Al$_{3}$MgSc$_{4}$ (space group P4/mmm)
functional: r2SCAN
unsigned quadrupole coupling constant (QCC) of Mg: 1.14 MHz
highest-frequency Mg NQR line: 0.343 MHz